Computed values

At the r2SCAN level, zinc diselenite (1 1 0) (No. 60) (O termination above Zn) shows a surface energy of 0.37 J/m2.
At the r2SCAN level, Zr4N (0 1 0) (No. 64) (Zr termination above Zr and N) shows a surface energy of 1.71 J/m2.
At the r2SCAN level, Y3Au2 (1 0 0) (No. 127) (a half layer of Y termination above Au) shows a surface energy of 1.16 J/m2.
At the r2SCAN+rVV10 level, Al2SnTe (1 0 1) (No. 122) (a half layer of Al termination above Te) shows a surface energy of 0.75 J/m2.